Simulation summary

SevenNet-l3i5 (machine-learned potential) run on Al₄AsP₃ (space group R3m), (112̄0) face, d_slab = 7.8 Å finished: surface formation energy = 0.83 J/m²
SevenNet-l3i5 (machine-learned potential) run on N₂TiZr (space group R3̄m), neutral Oᵢ defect, 28-atom supercell, referenced to the pure elements finished: formation enthalpy = 0.08 eV
HSEsol run on stishovite (silicon dioxide) (space group P4₂/mnm), (100) face, d_slab = 10.5 Å finished: conduction band minimum below the vacuum level = 3.43 eV; vs experiment: SiO2 (amorphous): electron affinity 0.9 eV (298 K)
PBE+D3 run on willemite-II silicon nitride, C_N defect, substituted fraction x = 1/16 (remark: doubtful: it includes the strain energy of another functional's geometry) finished: ΔE_sub = 3.11 eV
RPBE run on Al₃N₄Sc (space group Pm3̄m) finished: volume = 9.6 Å³ per atom
PBEsol run on calcium copper oxychloride (space group I4/mmm), (100) face, d_slab = 9.6 Å finished: surface formation energy = 0.89 J/m²
PBEsol run on SnSi3C2Ge2 (space group R3m), Bi substituting for Sn, 1 in 4 finished: ΔE_sub = 1.86 eV
rVV10 run on N₃TaW₂ (space group P6̄m2), S_N defect (next to 6 W), substituted fraction x = 1/12 finished: D(E) averaged from about 0.4 eV below to about 0.4 eV above EF = 0.413 states/eV per atom
PBEsol run on tantalum metal (space group Im3̄m), (110) face, d_slab = 11.6 Å finished: work function φ = 4.86 eV; vs experiment: work function 4.8 eV (single crystal, (110) face, linear temperature fit extrapolated to 0 K, thermionic emission)
PBEsol run on MoSi₄Ti (space group P2/c) finished: cell length a = 5.904 Å, b-axis lattice constant = 4.656 Å, cell parameter along the c axis = 5.919 Å, crystallographic density Dx = 5.234 g/cm^3, average distance from each atom to its closest neighbor = 2.504 Å, conventional-cell β = 92.75 °
HSE06 run on HfSe₆SnZr (space group P3m1), Bi_Se defect (site 6 of 6), substituted fraction x = 1/24 (remark: doubtful: the step to a band edge, which was taken from another method's bands, may not hold here) finished: calculated HOMO-LUMO gap = 0.000 eV
PBEsol run on Al₂GaInO₆ (space group Cm) finished: E_form = -2.41 eV/atom